Calculated properties

cubic VMg3O4 [Pm-3m, no. 221], neutral vanadium-on-magnesium antisite, 32-atom supercell | r²SCAN | average displacement of first-nearest-neighbor atoms away from the defect site: 0.040 Å | maximum atomic displacement in the host lattice: 0.057 Å
hexagonal Hg2NI [P63/mmc, no. 194] | HSE | formation energy from the elements: 0.22 eV/atom
rhombohedral SnMo3Nb3Ge [R3, no. 146], neutral Ge_Mo, 32-atom supercell | HSE | average DOS within approximately ±0.4 eV of the Fermi level: 0.421 states/eV per atom
orthorhombic PbSn2InCo2 [Cmmm, no. 65] | r²SCAN | ρ: 10.02 g/cm^3 | mean nearest-neighbour distance: 2.695 Å | cell length a: 9.022 Å | cell parameter along the b axis: 9.029 Å | lattice parameter c: 5.511 Å | average distance from In to its 4 nearest neighbors: 2.762 Å
rhombohedral Al6C3N2 [R-3m, no. 166], Ir_Al (next to 1 N), 1 out of 24 | TM (remark: doubtful: the moment doesn't fit the electron count, so bands are partly filled on this k-mesh) | net spin magnetisation per cell: 0.904 μ_B | largest on-site spin moment: 0.355 μ_B
monoclinic Sb6Se2Te7 [Cm, no. 8], two-dimensional crystal, 2 monolayers | HSE06+D3 (remark: doubtful) | CBM depth below vacuum: 4.18 eV
(11-20) trigonal CuNiCo4 surface [P3m1, no. 156], film 4.9 angstroms in thickness | EAM (force field) | E_surf: 2.13 J m-2
tetragonal ZnCd6S7 [I-4m2, no. 119] | v2-sregTM | calculated width of the largest electronic gap close to E_F: 1.357 eV | calculated HOMO-LUMO gap: 1.357 eV